Pd2B [Pnnm], (110) facet, sites: 1 by RPA, on RPBE's structures -> E_ads(H) from the RPA -0.26 eV